Simulation summary

transition-state theory on optB88-vdW//r2SCAN+rVV10 predicts that the reaction OH* + PhCOOH → C7H5O2* + H2O (PhCOOH = benzoic acid) on amorphous Al2O3 with 7.2 OH per nm² (1.11 nm² cell, gas at 10 Pa) (remark: r2SCAN+rVV10 missed its lab check on sticking probabilities; a lower path may exist; an unconfirmed saddle; includes a surface proton's move; one patch of a glass that a learned potential made; the slab has a lower form; with estimated vibrations) has an Arrhenius activation energy referenced to the adsorbed state at 250 °C of 0.44 eV and a common logarithm of the forward reaction rate coefficient (per second, from the adsorbed state) at 250 °C of 9.3.
transition-state theory on r2SCAN+rVV10 predicts that the reaction O-H* + SiH(NMe2)3 → O-SiH(NMe2)2* + HNMe2 (SiH(NMe2)3 = tris(dimethylamino)silane) at a full inhibitor layer of (dimethylamino)trimethylsilane (bound by SiMe3(NMe2) + H* → SiC3H9* + C2H7N; 2.8 per nm²) on a-SiO2 with a surface OH coverage of 4.1 per nm² (lateral cell area 1.45 nm², under 10 Pa of gas) (remark: not checked against measurements; a higher saddle may lie on the way; an unconfirmed saddle; one patch of a glass that a learned potential made; the slab has a lower form; with estimated vibrations) has an Arrhenius activation energy referenced to the adsorbed state at 250 °C of 2.20 eV, a log10 of the pre-exponential factor for the reaction from the adsorbed state in s⁻¹ at 250 °C of 10.9, a common logarithm of the forward reaction rate coefficient (per second, from the adsorbed state) at 250 °C of -10.3 and a log10 of the reactive sticking coefficient at 250 °C of -23.7.
transition-state theory on optB88-vdW//r2SCAN+rVV10 gives the reaction O-H* + HfCl4 → O-HfCl3* + HCl at a full inhibitor layer of CF3COOH (bound by CF3COOH + OH* → C2O2F3* + H2O; 4.2 per nm²), less one molecule per cell, on amorphous HfO2 with 6.7 OH per nm² (1.19 nm² cell, gas at 10 Pa) (remark: not checked against measurements; from a constrained structure, not a true saddle; one patch of a glass that a learned potential made; the products lie above the transition state; with estimated vibrations) an Arrhenius activation energy referenced to the adsorbed state at 250 °C of 0.66 eV, a common logarithm of the forward reaction rate coefficient (per second, from the adsorbed state) at 250 °C of 6.8 and a log10 of the reactive sticking coefficient at 250 °C of -5.1.
transition-state theory on r2SCAN+rVV10 gives the reaction Ge-H* + SiH4 → Ge-SiH3* + H2 on Ge(100)-(2×1):H with one H per dimer atom (lateral cell area 1.28 nm², under 10 Pa of gas) (remark: this method missed its lab check on sticking probabilities; other bonds change too) an Arrhenius activation energy referenced to the adsorbed state at 250 °C of 1.80 eV, a log10 of the pre-exponential factor for the reaction from the adsorbed state in s⁻¹ at 250 °C of 11.8, a common logarithm of the forward reaction rate coefficient (per second, from the adsorbed state) at 250 °C of -5.5, a log10(k_rev/s⁻¹) at 250 °C of -9.6 and a log10 of the reactive sticking coefficient at 250 °C of -18.4.